Calculated properties

- Ge(001)-2×1 with adsorbed Cl on all spectator sites, band of the Ge-Si stretch of SiH3 bonded to Ge (one mode per cell) at the reacting site after the step SiH4(g) → SiH3* + H* (at the two atoms of one dimer (bare Ge and bare Ge)), A_cell = 2.6 nm²: PBEsol (remark: the product may have lower forms) band position (harmonic approximation) 333 cm-1
- single Mo adatom at a close-packed step on Mo(110) with Ni in every other edge site: transition-state theory on r2SCAN+rVV10 with PBEsol's prefactor (remark: this method missed its lab check on barriers; the adatom is metastable, as it's lower once it enters or rearranges the surface; the slab's magnetism may be an artefact; the added element's arrangement is assumed; the prefactor is assumed, and may be tenfold off) step-down rate per path via exchange with a step-edge atom at 25 °C 1.6e+07 s⁻¹, step-down rate per path via exchange with a step-edge atom at 100 °C 1.7e+08 s⁻¹, step-down rate per path via exchange with a step-edge atom at 250 °C 2.5e+09 s⁻¹, step-down rate per path via exchange with a step-edge atom at 400 °C 1.1e+10 s⁻¹
- elementary step AlH(CH₃)₂* → Al(CH₃)₂* + H* on the EtCp-precovered (2.5 per nm²) Al-terminated RuAl(100) surface, lateral cell area: 1.61 nm²: rev-vdW-DF2 (remark: this method missed its lab check on clean surfaces' barriers; the layer rearranges into a higher form than its reference, and a lower one may exist; an adsorbed state may be short-lived; the search may have missed a lower arrangement of the layer) activation energy of the reverse reaction from the separately adsorbed products 0.53 eV
- clean Al(111), O atom (in OH; bonded to H, and to 2 Al of the surface) of the adsorbed product of the step H2O → OH* + H* (H2O dissociates at a bond to H), areal coverage of 0.91 per square nanometer: PBEsol ΔSCF on r2SCAN+rVV10 geometries (remark: its lab check passed, but had no case like this; the product may have lower forms) O 1s core-level binding energy relative to EF (calibrated against one experimental peak) 532.06 eV